Simulation summary

CaMn₂Si₄O₁₂ [C2] | PBEsol | net magnetic moment μ 0.42 Bohr magnetons per atom
Mo₄Se₃Te₅ [Pm], -2% biaxial strain in the (001) plane | PBE+D3(BJ) | lattice parameter a 6.097 Å | length of lattice vector b 3.307 Å | unit-cell parameter c 13.47 Å | density ρ 7.742 g cm⁻³ | mean NN distance 2.613 Å | minimum first-shell distance around Te 2.686 Å
SnGeSi4 [Imm2] | PBEsol | mean atomic volume 22.6 Å3/atom
Fe2PdNi [P4/mmm] | r²SCAN | N(E) within ~0.4 eV of EF 0.933 states/eV per atom | DOS spin polarization near EF -73.65 % | maximum site-projected spin moment 3.256 μ_B
MgZnO₂ [P3m1] | GW (G₀W₀@PBE) | calculated Eg 3.24 eV [experiment: Mg0.5Zn0.5O (alloy): band gap = 4.5 eV (film, metastable solid solution)]
PtZnSi [F4̄3m], on the lattice of PtCdSi | rVV10 | N(E) within ~0.2 eV of EF 0.486 states/eV per atom | Fermi-surface average of vF 8.339 10⁵ m/s
B6N5P [Cm], +1.2% biaxial strain in the (001) plane | HSE06@PBE | calculated minimum direct energy gap 3.129 eV
AuLi₂AsO₄ [P4̄2m] | SevenNet-l3i5 (machine-learned potential) | lowest Γ-point phonon frequency excluding acoustic modes (imaginary reported as negative) -59.52 1/cm
Pd₂PtCo₃O₆ [C2/m], +1.5% biaxial strain in the (010) plane | PET-OMAD-S (machine-learned potential) | energy relative to the unstrained structure 6.894 meV/atom | average in-plane normal stress (+ tensile, − compressive) 7.126 GPa
NiAs-type molybdenum mononitride [P6₃/mmc], +2.25% shear strain between [1-100] and [11-20] | PBEsol | mean NN distance 2.154 Å | minimum first-shell distance around N 2.154 Å | maximum distance from N to its first-shell neighbors 2.160 Å
MoNi [P4/mmm] | MACE-MPA-0 (machine-learned potential) (remark: without LO-TO splitting) | highest Γ-point phonon frequency 202 1/cm
Hg₂SSe [Cm] | r²SCAN | density ρ 7.618 g cm⁻³ | mean NN distance 2.603 Å | lattice parameter a 15.85 Å | length of lattice vector b 4.288 Å | unit-cell parameter c 10.22 Å | β (conventional cell) 105.5 °